DFT-PBEsol predicts that polar Pca2₁ HfO2 with cation-site La and anion-site F fractions of 6.25% and 3.12% respectively (σ = 0, single SQS configuration, Hf30La2O62F2) (remark: not checked against measurements) has a lattice constant a of 5.266 Å, a lattice constant b of 5.062 Å and a lattice constant c of 5.090 Å.